Simulation summary

compound	space group	system	theory	remark	result
anatase TiO2	I41/amd	vacancy of Ti, net spin 1 μB at charge -1 and 0 μB at charge -2, in a metastable form at charge -1	HSE06	one charge is never the lowest (negative U); the host also self-traps holes; such energies were too low in their lab check	vertical PL energy, valence band hole captured by the defect at q = -2 0.18 eV
ordered Ga0.5Al0.5Sb	P-4m2	iridium substitutional on aluminum (Ir_Al), chemically ordered alloy	DD-RSH-CAM	a charge may not be stable	lowest stable net charge -2 e
monoclinic ZrO2	P2_1/c	gallium–gallium complex (Ga_Zr–Ga_Zr), charge -1, spin 1/2, about C1 symmetry, nucleus: O with 1 Ga at 1.98 Å and 1 Zr at 2.20 Å, with the most spin	r2SCAN on HSE06 geometries	this charge is never the stable one; in a test radical the isotropic part was over 25% off the all-electron value	isotropic ¹⁷O hyperfine constant A_iso -94.5 MHz; uniaxial hyperfine constant b of the oxygen-17 nucleus (A∥ = a + 2b) -114 MHz
low quartz (SiO2)	-	nitrogen–sulfur complex (N_O–S_O), charge 0, spin 1/2, about C1 symmetry, nucleus: Si with 3 O at 1.61 to 1.62 Å and 1 N at 1.69 Å, 1.69 Å from the atom with the most spin	r2SCAN on HSE06 geometries	the isotropic part lacks core polarization	²⁹Si isotropic hyperfine coupling constant 36.9 MHz; b(²⁹Si) (A∥ = a + 2b) -0.79 MHz
LiF(100) surface	-	reaction Li(dmae)* → Li vacancy + Li(dmae)(g) (dmae = 2-dimethylaminoethoxide) at a top Li atom (originally bonded to 5 F), 1.18 nm² surface cell	rev-vdW-DF2//r2SCAN+rVV10	not checked against measurements	desorption energy of the volatile etch product 3.41 eV
alpha-Al2O3	-	calcium–nitrogen complex (Ca_Al–N_O), charge +1, spin 1/2, about C1 symmetry, nucleus: Al with 6 O at 1.83 to 2.01 Å, 2.63 Å from the atom with the most spin	PBEsol on HSE06 geometries	this charge is never the stable one; the isotropic part lacks core polarization	a_iso(²⁷Al) 18.6 MHz; ²⁷Al dipolar hyperfine coupling b (A∥ = a_iso + 2b) 1.80 MHz
ordered Mg0.5Zn0.5O	Pmc2_1	boron substitutional on oxygen (B_O), ordered alloy, lattice site 2a, coordination shell Mg ×2, Zn ×2 at avg. 1.98 Å	HSE06	-	most positive stable charge state 5 e; lowest stable net charge 0.00 e
the aqueous cleavage of the Si-O bond of Si(OH)2F-OSi(OH)3 (a cluster model of SiO2) by acid hydrolysis with H3O⁺	-	4 further explicit waters, etchant at 1 mol/L, associative path	r2SCAN-D4/SMD//B3LYP-D4	this method missed its lab check; a structure keeps a stray imaginary mode; probably too high, as the hydronium must stay beside the bond	ΔG of the first intermediate (adduct) vs. separated reactants at 25 °C 38.6 kJ/mol
a-In–Ga–Zn–O with cation ratio In:Ga:Zn = 2:3:1	-	O atom (bonded to 1 In and 2 Ga; 3.79 Å from the defect) at interstitial H (charge +1; as a hydroxyl; nearest metals Ga at 2.3 Å, Ga at 2.5 Å, Ga at 2.5 Å, Ga at 2.9 Å and Zn at 3.0 Å)	HSE06 on r2SCAN geometries	such values missed their lab check; a learned potential made the glass; includes a lasting rearrangement of the glass	electric quadrupole coupling constant C_Q of the O-17 nucleus 5.01 MHz
Si(111) slab with every first-layer Si singly terminated by H	-	S atom (in SH; bonded to H, and to Si of the surface) of reacted atomic S (turned into SH (with H from the slab, on Si)), θ = 0.87 nm⁻²	HSE06 ΔSCF on r2SCAN+rVV10 geometries	not checked against measurements; other products may be lower	sulfur 2p3/2 core-electron binding energy shift (ΔCEBE) from S bonded to 2 H in gaseous H2S -2.98 eV
NiSi2	Fm-3m	free-standing 1.24 nm thick (111) film, 12 atomic layers, both faces Si-terminated and cut 0.78 Å above the next Ni layer, with 8 N atoms/nm² adsorbed in an ordered layer on the top face, 300 K, current along [1-21]	PBEsol on rescaled r2SCAN geometries	not checked against measurements	ballistic conductance normalised to width 7.13 G₀/nm; G_ballistic/A 0.443 ×10¹⁵ S/m²; bulk-normalized ballistic conductance per area 0.729; electrical conductivity normalized to the bulk value for the same constant relaxation time 0.551; G_bal/G_bal,clean along the same crystal direction 0.802
bixbyite In2O3	Ia-3	vacancy of In next to interstitial F, on the In site with 6 O neighbours at a mean 2.19 Å, net spin 2 μB at charge 0 and 1 μB at charge -1	HSE06	the same atoms are lower as another defect; one charge is never the lowest (negative U); such energies were too low in their lab check	vertical excitation energy from the defect level to the CBM, initial charge state -1 1.94 eV
HMe-amd adsorbed on Al-terminated NiAl(100)	-	HMe-amd: N,N'-dimethylacetamidine	RPBE//rev-vdW-DF2	the same calculation in rev-vdW-DF2 missed its lab check on binding energies	harmonic-oscillator adsorption free energy at 10 Pa, 200 °C -0.14 eV; harmonic-oscillator adsorption free energy at 10 Pa, 300 °C 0.19 eV; harmonic-oscillator adsorption free energy at 10 Pa, 400 °C 0.51 eV
monoclinic Ga2O3	-	selenium substitutional on oxygen (Se_O), 3-coordinate O site, mean O–Ga bond length 1.91 Å, spin-only moments 1 μB (charge +3) and 0 μB (charge +2)	HISS	one charge is never the lowest (negative U); the host also self-traps holes; such barriers missed their lab check, and real ones can be far lower	ΔEb for hole capture, q = +2 (classical, from potential energy curves along the configuration coordinate) 0.00 eV; Eb (Marcus), hole capture, q = +2 0.00 eV
amorphous gallium zinc oxide with an atomic Ga:Zn ratio of 1:1	-	Ga atom (bonded to 5 O at 1.86 to 1.99 Å), defect-free, melt-quenched sample 8	HSE06 on r2SCAN geometries	such values missed their lab check; a learned potential made the glass	⁷¹Ga quadrupole coupling constant (C_Q) 11.5 MHz
SiH3SiH2–H bond-breaking step Si2H6* → SiH3SiH2* + H* on Ni-terminated δ-Ni2Si(100) (b < a < c) with 5.7 Cl nm⁻² preadsorbed	-	surface cell area 1.05 nm²	optB88-vdW//rev-vdW-DF2	not checked against measurements; the layer rearranges into a higher form than its reference, and a lower one may exist; it may split as it lands; an adsorbate has partly split	energy change of the surface reaction, each species adsorbed on its own -0.31 eV